formula, case, method, closest O-Cu approach [angstrom], Q_Bader of solute O [e], Voronoi cell volume of the O solute [Å3]
interstitial O at the Σ27 35.4° asymmetric GB (1 -4 1)/(-11 -4 5) in fcc Cu, "MLIP stability rank 2/91 (rank 1 most stable), solute coverage 1.23 atoms/nm²", r²SCAN, 2.01, -1.12, 9.3